Simulation summary

Compound, System, Theory, Remark, "Energy of the transition state less that on the clean surface, both relative to the gas [eV]"
elementary step N2O* → N2* + O* on Ru(0001) precovered with 1.9 cyclopentadienyl groups per nm², surface cell area 1.59 nm², r2SCAN+rVV10//rev-vdW-DF2, the same calculation in rev-vdW-DF2 missed its lab check on clean surfaces' barriers; the clean surface's value is doubtful; the clean surface's cell may differ in width, -0.11
the reaction Rh(MeCp)(chd)* → Rh(cyclo[CH2CHCHCHCHCH])(MeCp)* + H* on Rh(211) precovered with 1.7 (MeCp) per nm², "1.78 nm² cell, chd: 1,3-cyclohexadiene", RPBE//rev-vdW-DF2, "the layer has a lower arrangement that the search missed; the barrier may be too high, as the path starts above the reactants' lowest state; the saddle has no imaginary mode on a rigid slab; DFT didn't follow the whole path; the clean surface's value is doubtful", 2.43